We ran SCAN+rVV10 on AlGaSe5 (space group I-4, tetragonal) and found that its ΔE_mix vs. I4/m Ga2Se5 and I4/m Al2Se5 is 1.548 meV atom⁻¹.